Simulation summary

Within PBEsol, CuCo₂ [#140] (under 12 GPa) is found to have a net magnetic moment μ of 1.1 μB/atom. Within PBE0@PBE, LaLuTaNbO8 [P2] (-2% biaxial strain in the (010) plane) is found to have a calculated minimum direct energy gap of 6.404 eV. Within PET-MAD-S 1.6 (machine-learned potential), AgP2 [P21/c] (+2% biaxial strain in the (001) plane, other dimensions held) is found to have a ΔE vs. the undeformed cell of 6.812 meV/atom and an average in-plane stress (tensile positive) of 2.694 GPa. Within PBE, L10 VIr [P4/mmm] is found to have a lowest zone-center optical phonon frequency (negative if imaginary) of 169.3 cm^-1. Within r2SCAN, ordered NiSi₀.₂₅Ge₀.₇₅ [#6] (biaxially strained by -0.8% in the (100) plane) is found to have a calculated band gap Eg of 0.0 eV. Within LAK, WCa₂TeO₈ [#82] is found to have a conduction-band effective mass of 1.12 m0. Within PBE, ZnFeSSe [#8] (under biaxial strain of +2.4% in the (001) plane, other dimensions fixed) is found to have a largest atomic spin magnetic moment of 3.192 μB, a ΔE vs. the undeformed cell of 9.888 meV/atom and an average in-plane stress (tensile positive) of 3.109 GPa. Within vdW-DF, Hf₂CaSnO₆ [#38] is found to have a V/N of 15 Å³ per atom. AlIn₂YO₆ [#146] (ε_[0001] = +0.8%, uniaxial) was studied in MACE-MPA-0+D3(BJ) (machine-learned potential), where its V/N equals 12 Å³ per atom. Sn4Se3S [Pm-3m] (+1.2% biaxial strain in the (111) plane) was studied in SevenNet-0 (machine-learned potential), where its ΔE vs. the undeformed cell equals 1.137 meV/atom and its average in-plane stress (tensile positive) equals 0.560 GPa. Within PBEsol, Cs₃BrI₂ [#12] (under 1.5 GPa) is found to have a conduction-band effective mass of 0.47 m0. Within PBE, copper scandium oxide (CuScO₂) [#160] (remark: doubtful: it includes the strain energy of another functional's geometry) is found to have a formation energy per atom of -2.0 eV atom⁻¹. Within PBEsol, La2NiSiTe6 [P4/mmm] (at 5 GPa) is found to have a V/N of 26 Å³ per atom. NiAs-type PtSb (biaxially strained by +2% in the (11-20) plane) was studied in PBE, where its (11-20) out-of-plane strain equals -2.546 %. Within PBEsol, IrSbTe [#29] is found to have a calculated band gap Eg of 0.4 eV. ordered Ta₀.₄Nb₀.₆N [#12] was studied in AM05, where its formation energy per atom equals -1.3 eV atom⁻¹.